When the reaction RhCl(PF3)2* → RhCl(PF3)* + PF3* on Rh(111) precovered with 12.7 H per nm² (1.57 nm² cell) is calculated with harmonic transition-state theory on rev-vdW-DF2 (remark: this method missed its lab check on clean surfaces' barriers; the barrier may be too high, as the path starts above the reactants' lowest state; may be too fast, as any rise to the separated fragments isn't counted), the log10(kf/s⁻¹) at 200 °C is 5.4, the log10(kf/s⁻¹) at 300 °C is 6.6, the log10(kf/s⁻¹) at 400 °C is 7.4 and the log10 of the reactive sticking coefficient at 300 °C, neglecting site blocking by the layer is 0.0.
We ran PBEsol on r²SCAN+rVV10 geometries on a w-AlN(0001) capacitor (Pt(111) electrodes, shorted, V = 0) (8 cation planes thick, fcc Pt strained to fit the film, single domain, with 1/3 F added for each outermost cation at its top interface) (remark: not checked against measurements; an electrode reconstructed; an interface reacted) and found that its up-minus-down polarization difference in n-type SBH, averaged over both electrodes is -0.12 eV and its areal energy difference ΔE/A (polarised up minus polarised down) is -0.28 J/m2.
We ran optB86b-vdW on r²SCAN geometries on Ga at an interstitial site in vanadium aluminum carbide (P6_3/mmc) (remark: not checked against measurements) and found that its dissolution energy of Ga, referenced to bulk Ga is 2.96 eV.
When a Hf atom occupying a Si lattice site neighboring H at an interstitial site in α-quartz silica (P3_221) (most stable configuration of each charge state) is calculated with DD-r²SCAN (remark: not checked against measurements), the lowest diagonal component of the elastic dipole tensor in its principal axes, for charge state +1 and a Fermi level at the valence band edge (positive if it swells the crystal) is -1.5 eV, the elastic dipole tensor, middle principal component, q = +1, EF at VBM, positive if the defect expands the lattice is 4.7 eV and the highest elastic dipole principal value for the defect with charge +1, Fermi level at the top of the valence band (expansion positive) is 9.2 eV.
When a shorted capacitor of polar (Pca21) Hf0.5Zr0.5O2 (001) between Mo(110) electrodes (8 cation planes thick, ordered alloy, bcc Mo strained to fit the film, abrupt single-domain model, polarization counted from cubic fluorite, with Ti in place of all the outermost cations at its top interface, at the top electrode) is calculated with TASK on r²SCAN+rVV10 geometries (remark: the same calculation in r2SCAN+rVV10 missed its lab check; includes any change in the interface's bonding), the change in electron Schottky barrier height on polarization reversal (P away from minus toward the electrode) is -1.09 eV.
When one impact of a neutral 25 eV Xe atom on GaN(0001) at an Cl coverage of 3/4 relative to the outermost Ga atoms (incident at 0° to the surface normal, trajectory 1.42 Å from Cl (height 1.8 Å above the top) and 0.16 Å from Ga (depth 0.1 Å below the top), 0 K slab, snapshot at peak projectile force) is calculated with r²SCAN (remark: not checked against measurements; one trajectory, not a mean), the P.E. w.r.t. the resting slab and a non-interacting projectile is 11.08 eV.
When Ca at an interstitial site in α-quartz germania (P3_121) (in the energetically most favorable arrangement on its migration route) is calculated with HSE06 (remark: not checked against measurements), the relaxation volume in charge state +2 with the Fermi level at the valence band maximum is 14.8 Å³ and the relaxation volume at charge +2, Fermi level at the bottom of the conduction band is 32.7 Å³.
When gaseous CH3N(CH3)Si(CH3)2SiHClCH3 is calculated with ωB97X-D3(BJ), the magnitude of the dipole moment is 2.18 D.
When atomic H adsorbed on Ru(0001) precovered with 1.9 cod per nm² (1.59 nm² cell, cod: 1,5-cyclooctadiene) is calculated with rev-vdW-DF2, the minimum bond length from adsorbed-species hydrogen to surface ruthenium is 1.90 Å.
When the reaction Si-N + H2 → Si-H + H-N of one molecule with one Si-N bond in Si46N32C26H28 model of a-SiCN:H at 21 at% H (for a single 1.87 Å bond selected for its low transition-state energy, attacked Si coordinated by 3 N and 1 C, leaving N by 3 Si at 108° and 133° to that bond) is calculated with PBE0-D3(BJ) on r²SCAN+rVV10 geometries (remark: the same calculation in r2SCAN+rVV10 missed its lab check on reaction energies; the glass is a bond-switching model; this glass's gap and easiest reactions may be those of defects), the ΔE_rxn (vs. free molecule + empty glass, negative = favourable) is -1.12 eV.
When the gas-phase ion-pair formation e⁻ + Ge(NMe2) → Ge⁻ + NMe2⁺ (rearranged) + e⁻ is calculated with B2GP-PLYP-D3(BJ)//ωB97X-D3(BJ) (remark: not checked against measurements), the thermochemical reaction threshold ΔE(0 K) is 7.84 eV.
When the reaction Ni* + CH3COOH(g) → Ni(CH3COO)* + 0.5 H2(g) at the added Ni atom (originally bonded to 3 Ni) on Ni(111) slab with an adatom (cell area 1.30 nm²) is calculated with r²SCAN+rVV10 (remark: not checked against measurements), the reaction energy of ligand uptake is -1.72 eV.
We ran r²SCAN+rVV10 on S-covered Nb(110) at a coverage of 9.8 S atoms/nm², starting from the clean surface (cell area 0.92 nm²) (remark: a rebuilt layer, which a real surface needn't reach) and found that its initial mean Bader charge of surface Nb later bonded to 3 added S is -0.10 e, its post-modification mean Bader charge of surface Nb bound to 3 added S is 0.70 e, its mean d(Nb–Nb) of intact back bonds, pre-modification, surface Nb receiving 3 added S is 2.825 Å and its average length of the unbroken Nb–Nb back bonds after surface modification, for surface Nb atoms with 3 added S attached is 2.891 Å.
We ran r²SCAN-D4//ωB97X-D3(BJ) on the gas-phase dissociative ionization e⁻ + Cr(CO)4(NMe3) → Cr(CO)4 + NMe3⁺ + 2 e⁻ (remark: not checked against measurements) and found that its thermochemical reaction threshold ΔE(0 K) is 9.04 eV.
When monolayer SnSSe on monolayer GaSe, S-Sn-Se from the bottom, in AbbA AcB stacking (stacking listed bottom to top, anions in uppercase, layers strained to a common in-plane lattice constant) is calculated with optB86b-vdW (remark: not checked against measurements), the electrostatic potential jump from the vacuum below to the vacuum above is 288.8 mV.
When an O atom (bonded to 4 In at 2.08 to 2.20 Å) in amorphous InZnO_x (In/Zn = 5/1) (pristine, quenched model 3) is calculated with HSE06 on r²SCAN geometries (remark: such values missed their lab check; a learned potential made the glass), the ¹⁷O C_Q is 2.05 MHz.
When the reaction AsH3(g) + Cl* → AsH2* + HCl(g) (exchange with a surface group; the two bonds swap partners) at a surface Ge atom on Cl/Ge(110) (surface supercell of 1.36 nm²) is calculated with ωB97M-V//r²SCAN+rVV10 with a CCSD(T) cluster correction (remark: not checked against measurements; includes the strain of a crowded layer), the E_ads before reaction (negative = bound) is -0.22 eV, the E(separated products) − E(separated reactants) is -0.26 eV, the energy of reaction from isolated reactants to adsorbed products, before any product desorbs is -0.47 eV and the desorption energy of the volatile product is 0.21 eV.
When a Tc atom occupying a Zr lattice site in monoclinic zirconium dioxide (P2_1/c) (charge +2, spin 1/2, about C1 symmetry, nucleus: Tc with 7 O at 1.81 to 2.34 Å, part of the defect and with the most spin) is calculated with HSE06 (remark: not checked against measurements), the ⁹⁹Tc quadrupole coupling χ = eQV_zz/h is 65.2 MHz and the ηQ is 0.59.
When an N vacancy with added O (charge 0; spin moment 1 μB; 1.4 Å into the GaN from the interface at the Ga face (0001) of GaN; nearest its centre are O at 0.0 Å, Ga at 2.0 Å and Ga at 2.0 Å) in a stack of SiO2/GaN system (polar GaN orientations) is calculated with PBEsol on HSE06 geometries (remark: atoms' shifts narrowly missed their lab check; one small model of the interface), the initial-state contribution to the defect-induced Ga 2p binding-energy shift ΔEB of an individual atom 2.0 Å from the defect center (algebraically lower of 2 distinct shifts at that distance) is 0.27 eV, the defect-induced initial-state Ga 2p binding-energy shift averaged over 2 atoms 2.0 Å from the defect center (higher-valued of 2 site types at that distance) is 0.36 eV, the initial-state contribution to the defect-induced Ga 2p binding-energy shift of an atom 2.2 Å from the defect's center is -0.21 eV, the initial-state contribution to the defect-induced O 1s binding-energy shift of an atom 3.0 Å from the defect's center is 0.10 eV, the initial-state contribution to the defect-induced N 1s binding-energy shift of an atom 3.0 Å from the defect's center is 0.16 eV and the defect-induced N 1s BE shift without final-state effects (mean of 2 atoms 3.1 Å from the defect center) is 0.14 eV.
When the etch step *Pt + *OH + HBr(g) → *Pt-Br + H2O(g) (HBr turning OH into H2O; once the site has reacted with 1 HBr) on Pt(111)-(2×2)-O, with O at 0.25 ML in fcc hollows (cell area 1.07 nm²) is calculated with RPBE//r²SCAN+rVV10 (remark: not checked against measurements; a higher saddle may lie on the way; its electronic state is in doubt; no saddle was found; the barrier from the intact adsorbed state is unknown), the overall barrier height with desorption, max(Ej − Ei) for state j after state i is 0.00 eV.
When CH3NC(CH3)N* dissociation into CH3CNCH3* + N* on ScSi(010) (Sc/Si termination, c < a < b setting) is calculated with harmonic transition-state theory on r²SCAN+rVV10//rev-vdW-DF2 (remark: the same calculation in rev-vdW-DF2 missed its lab check on barriers), the log10 of the reverse rate constant in s⁻¹ at 300 °C, per site at unit coverages is 7.8.
We ran r²SCAN ΔSCF on r²SCAN+rVV10 geometries on a surface Hf atom (bonded to 6 O, and to N of the adsorbate; 1.1 Å below the adsorbate-free surface's top heavy atom) beside intact adsorbed pyridine on hydroxylated monoclinic HfO2(001) surface (7.6 bridging OH/nm²) (at a coverage of 0.95/nm²) (remark: its lab check passed, but had no case like this; its calibration, in a metal, may not carry over; less sure for a transition metal in a compound) and found that its EB(Hf 4f7/2) (adsorbate-free surface E_vac = 0, calibrated to one experimental line) is 21.32 eV.
When a Zn atom (bonded to 3 O; 3.90 Å from the defect) at interstitial H (charge -1; as H on metal; nearest metals Zn at 1.6 Å, Zn at 1.7 Å, Zn at 2.9 Å, Zn at 3.1 Å and Ga at 3.2 Å) in amorphous GaZnO_x (Ga/Zn = 1/2) is calculated with LAK on r²SCAN geometries (remark: such values missed their lab check; a learned potential made the glass; usually not the lowest form at this charge), the ⁶⁷Zn NMR quadrupolar coupling parameter C_Q is 56.3 MHz.
When Ag at an interstitial site in ordered Hf0.5Zr0.5O2 (P2_1) (ordered alloy) is calculated with HSE06 (remark: a further charge may be stable; a lower state may be missing; the carriers may be the host's own; the guest may have taken a host atom's site; this method missed its lab check), the lowest stable charge state is -1 e.
We ran r²SCAN+rVV10 in VASP on SF6 on Cl-terminated Si(111), all top-layer Si dangling bonds capped by Cl (molecular adsorption, coverage 0.87 nm⁻²) (remark: not checked against measurements) and found that its adsorption energy, negative when adsorption is favourable is -0.19 eV.
We ran transition-state theory on HSE06-D3(BJ)//r²SCAN+rVV10 on the etch step (*C)2(*CH)CH + HF(g) → (*C)2CHF + *CH2 (HF breaking the C-C dimer bond) on diamond(100)-(2×1) with 1 H per dimer carbon (2 per dimer) (in-plane cell area of 1.01 nm²) (remark: r2SCAN+rVV10 missed its lab check on barriers) and found that its common logarithm of the rate in s⁻¹ per empty site for crossing the barrier from the gas at 1 Torr and 25 °C is -44.6, its common logarithm of the rate in s⁻¹ per empty site for crossing the barrier from the gas at 1 Torr and 250 °C is -23.9, its common logarithm of the rate in s⁻¹ per empty site for crossing the barrier from the gas at 1 Torr and 600 °C is -12.8 and its log10 k (k in s⁻¹, reaction from the adsorbed state, 25 °C) is -38.1.
When a Ti atom occupying an Al lattice site in rhombohedral perovskite LAO is calculated with r²SCAN with HSE06 band edges (remark: less sure for a partly filled d or f shell; r2SCAN misplaces the host's 4f levels; the host's gap may be too narrow; this method missed its lab check), the (+/0) level relative to the valence band maximum is 4.32 eV and the (+/0) level's depth below the conduction band minimum is 1.00 eV.
When N at an interstitial site in α-aluminum oxide (R-3c) (total magnetization (μB): 1 for q = 0, 0 for q = -1, metastable minimum for q = -1) is calculated with HISS (remark: this method missed its lab check), the (0/-) level relative to the valence band maximum is 4.53 eV and the (0/-) level's depth below the conduction band minimum is 4.92 eV.
We ran rev-vdW-DF2 on Cu in place of one Al atom in the top plane of the Al-terminated NiAl(100) surface (remark: this method missed its lab check on pure metals) and found that its E_segr from a like site at 5.7 Å depth to this site (negative if exothermic) is -0.83 eV.
When the reaction ZrCpCl2* + AlH3Cl* → ZrHCpCl2* + AlH2Cl* on Al-terminated D023-ZrAl3(110) is calculated with RPBE//rev-vdW-DF2, the Ea relative to separately adsorbed reactants is 1.16 eV.
When dissolved Ag in vanadium nitride (P-6m2) (chemical potentials bounded by the elemental phases or spontaneous vacancy formation, competing compounds not considered) is calculated with r²SCAN (remark: not checked against measurements; this route is in doubt), the equilibrium activation energy for diffusion by the interstitial mechanism, relative to its most stable site (V-rich limit) is 9.57 eV and the equilibrium activation energy for diffusion by the interstitial mechanism, relative to its most stable site (N-rich limit) is 12.28 eV.
We ran r²SCAN on antisite C on the Si sublattice neighboring an O atom occupying a C lattice site in 3C-silicon carbide (F-43m) (3C, charge state +2, point group C3v) and found that its mean separation of the defect's carbon atom from 3 neighbouring carbon atoms is 1.526 Å, its mean O–Si distance (defect O to 3 Si neighbours) is 1.844 Å and its total spin moment m_spin is 0 Bohr magnetons.